First-principles data

formula	space group	theory	remark	energy of formation [eV/atom]	lab value
Au3Cu	I4/mmm	WC	-	0.0	Au3Cu (phase not stated): formation enthalpy -16.1 kJ/mol (298 K)
AlAsSe	P21/m	rev-vdW-DF2	-	-0.5	-
ScInSe3	P2/m	BLYP	doubtful: it includes the strain energy of another functional's geometry	-1.0	-
C6H14Fe2N4O4S2	P-1	rVV10	-	-0.3	-
TiSnPtSe6	P312	r2SCAN+rVV10	-	-0.7	-
ordered InP0.5As0.5	P-3m1	PBEsol+D3(BJ)	doubtful: it includes the strain energy of another functional's geometry	0.0	-
C10H7N3	P-1	r2SCAN+D3(BJ)	-	0.0	-
SrPdF6	R-3m	PET-MAD-S 1.6 (machine-learned potential)	-	-2.6	-
YSc2ZnN	P4/mmm	DFT-HSE06	-	-1.0	-
Al3In3P2N3Sb	Pmm2	MS2	doubtful: it includes the strain energy of another functional's geometry	-0.2	-
C26H12Cl4GaSe14	P21/m	TM	doubtful: it includes the strain energy of another functional's geometry	0.1	-
ordered Si0.5Ge0.5S2	P1	DFT-PBEsol	-	-0.5	-
RuCo5	P-62m	DFT-r2SCAN	-	0.1	-
Al4Nb3C6	R-3m	DFT-PBEsol	-	-0.3	-
Au4MnSe4	I-42m	MACE-MPA-0 (machine-learned potential)	-	0.0	-
Hf2Ta7C6	P1	DFT-r2SCAN	-	-0.8	-
Ti3Pd2PtGe2Si	Amm2	DFT-HSE06	doubtful: it includes the strain energy of another functional's geometry	-0.9	-
Pd2Ge3	P63/mmc	DFT-PBEsol	-	-0.3	-
In2Tl2Al3As7	R3m	DFT-PBEsol	-	-0.2	-
SrNiF6	R-3	SCAN+rVV10	-	-2.8	-
MgCd3Te4	Pc	DFT-r2SCAN	-	-0.7	-
Mo2HfSe6	C2/m	DFT (LDA)	doubtful: it includes the strain energy of another functional's geometry	-0.8	-
BaIrPtO6	P312	MACE-MPA-0 (machine-learned potential)	-	-1.3	-
Ga6InN2As5	Cm	DFT-r2SCAN	-	-0.3	-
Pb3Hg3S2Te4	P3m1	PBEsol+D3(BJ)	doubtful: it includes the strain energy of another functional's geometry	-0.1	-
BeZn3S2Se2	R3m	DFT-PBEsol	-	-0.8	-
Sr2HfZrP4	Imma	MACE-MPA-0 (machine-learned potential)	-	-1.1	-
CoNiAl2	P4/mmm	DFT (LDA)	doubtful: it includes the strain energy of another functional's geometry	-0.7	-
Li3MgRh4Zn4	Cm	DFT (LDA)	doubtful: it includes the strain energy of another functional's geometry	-0.3	-
Sn7Si2C	R3m	DFT-PBEsol	-	0.5	-
Ag2CuSiO4	I-4	DFT-PBEsol	-	-1.1	-
YFe2C2	I4/mmm	DFT-PBEsol	-	-0.4	-